First-principles data

compound	space group	case	functional	remark	theoretical minimum vertical band gap [eV]
IrYF6	R-3	-	r2SCAN	doubtful: it relaxed to a cell whose proportions differ from the given one's by over 8%	2.822
scheelite strontium tungstate	-	-3.6% biaxial strain parallel to (110)	WC	-	4.281